Computed values

amorphous In-Zn oxide (In:Zn = 2:1), In atom (bonded to 6 O; to 5 O without the defect; 3.61 Å from the defect) at an O vacancy (charge 0; the missing O was bonded to 3 In and 1 Zn; nearest metals In at 1.2 Å, In at 2.2 Å, In at 2.4 Å, Zn at 2.6 Å and In at 3.6 Å) | LAK on r2SCAN geometries (remark: such values missed their lab check, which had only other elements; a learned potential made the glass; it may ionize in a larger cell) | indium-115 quadrupolar coupling C_Q 135 MHz
amorphous In-Ga-Zn oxide (In:Ga:Zn = 10:1:1), In atom (bonded to 6 O at 2.08 to 2.60 Å), defect-free, quenched sample 6 | HSE06 on r2SCAN geometries (remark: such values missed their lab check, which had only other elements; a learned potential made the glass; the sign means little, as η is near 1) | indium-115 quadrupolar coupling C_Q -213 MHz
amorphous In-Zn oxide (In:Zn = 5:1), In atom (bonded to 6 O at 2.12 to 2.32 Å), defect-free, quenched sample 4 | DFT-r2SCAN (remark: such values missed their lab check, which had only other elements; a learned potential made the glass) | indium-115 quadrupolar coupling C_Q 190 MHz | electric field gradient asymmetry parameter 0.35
amorphous ternary oxide containing indium and zinc in a mole ratio of 1 to 1, In atom (bonded to 6 O; 3.68 Å from the defect) at an O vacancy (charge +2; the missing O was bonded to 2 In and 2 Zn; nearest metals Zn at 2.1 Å, In at 2.3 Å, Zn at 2.5 Å, In at 3.0 Å and In at 3.6 Å) | HSE06 on r2SCAN geometries (remark: such values missed their lab check, which had only other elements; a learned potential made the glass; includes a lasting rearrangement of the glass) | indium-115 quadrupolar coupling C_Q -58 MHz
amorphous In-Ga-Zn oxide (In:Ga:Zn = 3:2:1), In atom (with a share of the trapped electrons; neighbours O at 2.19, 2.25, 2.27 and 2.27 Å; nearest metal In at 2.98 Å; 2.76 Å from the defect) at interstitial H (charge -1; as a hydroxyl; nearest metals Ga at 2.5 Å, Ga at 2.6 Å, Ga at 2.6 Å, In at 2.8 Å and In at 2.8 Å) | LAK on r2SCAN geometries (remark: such values missed their lab check, which had only other elements; a learned potential made the glass; it may ionize in a larger cell; metals trap two of the electrons, and in HSE06 such forms are almost never as stable as charge +1; includes a lasting rearrangement of the glass; the sign means little, as η is near 1) | indium-115 quadrupolar coupling C_Q 140 MHz | electric field gradient asymmetry parameter 0.98
a-In–Ga–Zn–O with cation ratio In:Ga:Zn = 2:1:1, In atom (bonded to 6 O; 2.61 Å from the defect) at two interstitial H from a split H2 (charge 0; as one H on metal and a hydroxyl; the metals nearest to either H are In at 1.7 Å, Zn at 2.5 Å, Ga at 2.6 Å, In at 2.6 Å and Ga at 3.0 Å) | HSE06 on r2SCAN geometries (remark: such values missed their lab check, which had only other elements; a learned potential made the glass; the structure isn't a minimum in HSE06; the sign means little, as η is near 1) | indium-115 quadrupolar coupling C_Q 87 MHz
amorphous In-Zn oxide (In:Zn = 1:2), In atom (with a share of the trapped electrons; neighbours O at 2.11, 2.21, 2.29 and 2.35 Å; nearest metal Zn at 2.64 Å; 1.54 Å from the defect) at an O vacancy (charge 0; the missing O was bonded to 2 In and 2 Zn; nearest metals In at 1.5 Å, Zn at 1.9 Å, Zn at 2.4 Å, In at 2.5 Å and Zn at 2.9 Å) | HSE06 on r2SCAN geometries (remark: such values missed their lab check, which had only other elements; a learned potential made the glass; includes a lasting rearrangement of the glass) | indium-115 quadrupolar coupling C_Q -271 MHz | electric field gradient asymmetry parameter 0.33
In2O3 (amorphous), In atom (bonded to 6 O; 3.62 Å from the defect) at two interstitial H from a split H2 (charge 0; as one H on metal and a hydroxyl; the metals nearest to either H are In at 1.9 Å, In at 2.1 Å, In at 2.6 Å, In at 2.6 Å and In at 3.1 Å) | HSE06 on r2SCAN geometries (remark: such values missed their lab check, which had only other elements; a learned potential made the glass; includes a lasting rearrangement of the glass) | indium-115 quadrupolar coupling C_Q -117 MHz
a-InGaZnO4 (cooling rate 3 K/ps), In atom (bonded to 5 O at 2.05 to 2.36 Å), defect-free, melt-quenched sample 6 | DFT-r2SCAN (remark: such values missed their lab check, which had only other elements; a learned potential made the glass) | indium-115 quadrupolar coupling C_Q 200 MHz | electric field gradient asymmetry parameter 0.51
amorphous In-Ga oxide (In:Ga = 3:1), In atom (bonded to 5 O; 3.21 Å from the defect) at interstitial H (charge -1; as H on metal; nearest metals In at 1.8 Å, In at 1.9 Å, In at 2.9 Å, In at 3.2 Å and In at 3.3 Å) | HSE06 on r2SCAN geometries (remark: such values missed their lab check, which had only other elements; a learned potential made the glass; usually not the lowest form at this charge) | indium-115 quadrupolar coupling C_Q 268 MHz
amorphous In-Ga oxide (In:Ga = 1:1), In atom (bonded to 6 O and 1 H; to 6 O without the defect; 2.02 Å from the defect) at interstitial H (charge -1; as H on metal; nearest metals Ga at 1.5 Å, In at 2.0 Å, In at 2.8 Å, Ga at 3.1 Å and In at 3.5 Å) | DFT-r2SCAN (remark: such values missed their lab check, which had only other elements; a learned potential made the glass; usually not the lowest form at this charge) | indium-115 quadrupolar coupling C_Q 195 MHz | electric field gradient asymmetry parameter 0.84
amorphous In-Ga-Zn oxide (In:Ga:Zn = 1:4:1), In atom (bonded to 5 O; to 4 O without the defect; 2.05 Å from the defect) at an O vacancy holding one H (charge +1; as H on metal; the missing O was bonded to 1 In and 2 Ga; nearest metals Ga at 2.0 Å, In at 2.1 Å, Ga at 2.2 Å, Ga at 3.1 Å and In at 3.6 Å) | LAK on r2SCAN geometries (remark: such values missed their lab check, which had only other elements; a learned potential made the glass) | indium-115 quadrupolar coupling C_Q 100 MHz
a-In–Ga–Zn–O with cation ratio In:Ga:Zn = 2:3:1, In atom (with a share of the trapped electrons; neighbours O at 2.12, 2.12, 2.13 and 2.16 Å; nearest metal Ga at 3.07 Å; 2.04 Å from the defect) at an O vacancy (charge 0; the missing O was bonded to 2 In and 2 Ga; nearest metals Ga at 1.6 Å, In at 2.0 Å, In at 2.2 Å, Ga at 2.2 Å and Zn at 3.5 Å) | LAK on r2SCAN geometries (remark: such values missed their lab check, which had only other elements; a learned potential made the glass) | indium-115 quadrupolar coupling C_Q -155 MHz | electric field gradient asymmetry parameter 0.67
amorphous ternary oxide containing indium and gallium in a mole ratio of 2 to 1, In atom (bonded to 5 O; to 6 O without the defect; 3.85 Å from the defect) at an O vacancy with one H 2.8 Å away (charge -1; as H on metal; the missing O was bonded to 2 In and 2 Ga; the metals nearest to the vacant site are In at 1.8 Å, Ga at 1.9 Å, In at 2.2 Å, Ga at 2.5 Å and Ga at 3.6 Å) | LAK on r2SCAN geometries (remark: such values missed their lab check, which had only other elements; a learned potential made the glass; metals trap two of the electrons, and in HSE06 such forms are almost never as stable as charge +1; includes a lasting rearrangement of the glass) | indium-115 quadrupolar coupling C_Q 364 MHz
amorphous ternary oxide containing indium and gallium in a mole ratio of 1 to 2, In atom (bonded to 5 O and 1 H; to 5 O without the defect; 1.86 Å from the defect) at interstitial H (charge -1; as H on metal; nearest metals In at 1.8 Å, In at 1.9 Å, Ga at 2.6 Å, Ga at 3.0 Å and Ga at 3.1 Å) | DFT-r2SCAN (remark: such values missed their lab check, which had only other elements; a learned potential made the glass; usually not the lowest form at this charge; includes a lasting rearrangement of the glass) | indium-115 quadrupolar coupling C_Q 223 MHz | electric field gradient asymmetry parameter 0.68
a-In–Ga–Zn–O with cation ratio In:Ga:Zn = 5:1:6, In atom (bonded to 5 O; 3.27 Å from the defect) at interstitial H (charge -1; as H on metal; nearest metals Zn at 1.6 Å, In at 2.0 Å, In at 3.3 Å, In at 3.3 Å and Zn at 3.4 Å) | LAK on r2SCAN geometries (remark: such values missed their lab check, which had only other elements; a learned potential made the glass; usually not the lowest form at this charge) | indium-115 quadrupolar coupling C_Q -202 MHz
a-In–Ga–Zn–O with cation ratio In:Ga:Zn = 4:1:1, In atom (bonded to 6 O; 3.99 Å from the defect) at interstitial H (charge -1; as H on metal; nearest metals In at 1.8 Å, In at 3.1 Å, In at 3.4 Å, In at 3.5 Å and In at 3.5 Å) | DFT-r2SCAN (remark: such values missed their lab check, which had only other elements; a learned potential made the glass; usually not the lowest form at this charge) | indium-115 quadrupolar coupling C_Q 226 MHz | electric field gradient asymmetry parameter 0.32
amorphous In-Ga-Zn oxide (In:Ga:Zn = 3:1:1), In atom (bonded to 5 O; 3.56 Å from the defect) at interstitial H (charge -1; as H on metal; nearest metals In at 1.8 Å, In at 2.0 Å, Ga at 3.2 Å, Zn at 3.3 Å and Ga at 3.5 Å) | DFT-r2SCAN (remark: such values missed their lab check, which had only other elements; a learned potential made the glass; usually not the lowest form at this charge) | indium-115 quadrupolar coupling C_Q 233 MHz | electric field gradient asymmetry parameter 0.24
amorphous ternary oxide containing indium and zinc in a mole ratio of 1 to 3, In atom (bonded to 5 O; 3.42 Å from the defect) at an O vacancy (charge +2; the missing O was bonded to 2 In and 2 Zn; nearest metals Zn at 2.1 Å, Zn at 2.5 Å, In at 2.5 Å, Zn at 2.9 Å and In at 2.9 Å) | HSE06 on r2SCAN geometries (remark: such values missed their lab check, which had only other elements; a learned potential made the glass; includes a lasting rearrangement of the glass; the sign means little, as η is near 1) | indium-115 quadrupolar coupling C_Q 230 MHz
a-In–Ga–Zn–O with cation ratio In:Ga:Zn = 5:1:3, In atom (bonded to 6 O; 2.68 Å from the defect) at interstitial H (charge +1; as a hydroxyl; nearest metals Zn at 2.6 Å, In at 2.6 Å, In at 2.7 Å, In at 2.7 Å and In at 2.8 Å) | LAK on r2SCAN geometries (remark: such values missed their lab check, which had only other elements; a learned potential made the glass) | indium-115 quadrupolar coupling C_Q 116 MHz
amorphous In-Ga-Zn oxide (In:Ga:Zn = 1:2:1), In atom (bonded to 6 O; 3.86 Å from the defect) at an O vacancy (charge 0; the missing O was bonded to 1 In and 2 Zn; nearest metals Zn at 1.6 Å, In at 1.6 Å, Zn at 1.9 Å, Ga at 3.4 Å and Ga at 3.6 Å) | HSE06 on r2SCAN geometries (remark: such values missed their lab check, which had only other elements; a learned potential made the glass) | indium-115 quadrupolar coupling C_Q -76 MHz
amorphous ternary oxide containing indium and gallium in a mole ratio of 1 to 5, In atom (bonded to 5 O; 2.91 Å from the defect) at an O vacancy (charge +2; the missing O was bonded to 3 Ga; nearest metals Ga at 1.6 Å, Ga at 2.0 Å, Ga at 2.1 Å, In at 2.9 Å and Ga at 3.6 Å) | DFT-r2SCAN (remark: such values missed their lab check, which had only other elements; a learned potential made the glass) | indium-115 quadrupolar coupling C_Q 252 MHz | electric field gradient asymmetry parameter 0.41